DFT results

Within r2SCAN+rVV10//rev-vdW-DF2, the dissociation of adsorbed Rh(CH₂CHCH₂)(CO)₂ into adsorbed Rh(CH₂CHCH)(CO)₂ and H on NH-precovered Rh(211) (7.5 NH per nm²) (1.07 nm² cell) (remark: the same calculation in rev-vdW-DF2 missed its lab check on clean surfaces' barriers; the layer rearranges into a higher form than its reference, and a lower one may exist; the slab's lower magnetic state isn't used) is found to have an activation energy from the adsorbed reactant of 1.08 eV and a TS energy vs. gas-phase reactant of -1.64 eV.